PET-OMat-S (machine-learned potential) predicts that a sheet of Ge2SbInS5 (P3m1) (1 layer) (remark: doubtful: it includes the strain energy of another functional's geometry) has a heat of formation of -0.3 eV atom⁻¹. optB86b-vdW predicts that pyrite-type palladium disulfide has a D(E) averaged from about 0.4 eV below to about 0.4 eV above E_F of 0.573 states/eV per atom. SCAN predicts that the (110) face of cubic lanthanum oxyfluoride (F-43m) (10.2 Å thick film) has an electron affinity (EA) of 0.7 eV. PBE+D4 gives Se2S (C2) (remark: doubtful: the cell and its end members may not have kept one structure) an alloy formation energy referenced to the P3121 phases of sulfur and selenium of 26.91 meV/atom. SevenNet-0 (machine-learned potential) predicts that Nb2VTiO8 (Immm) has an average volume per atom of 12 Å^3/atom. LDA predicts that a neutral O vacancy (site 2 of 4) in HfSnGe2O8 (Cmm2) (24-atom cell, from the pure elements) (remark: doubtful: it includes the strain energy of another functional's geometry) has a formation energy E_f of 4.8 eV. PBE gives a neutral B interstitial in Hf5CN4 (R-3m) (30-atom cell) a greatest distance moved by any host atom of 1.476 Å. PBEsol gives the (11-20) surface of MgZnO2 (P3m1) (4.9 Å film) a VBM depth below vacuum of 5.7 eV.